Computed values

| formula | method | result |
|---|---|---|
| B2 MoW | DFT-LDA | electronic density of states near the Fermi level (within about 0.4 eV) 0.544 states/eV per atom; mixing enthalpy (reference states: Mo and W, both in space group Im-3m) -10.45 meV per atom |
| purple gold (AuAl2) | DFT (PBEsol) | electronic density of states near the Fermi level (within about 0.4 eV) 0.302 states/eV per atom; G_VRH 40.21 GPa; E_Hill 108.0 GPa; elastic stiffness c11 153.6 GPa; elastic stiffness c12 95.68 GPa; elastic stiffness c44 50.09 GPa |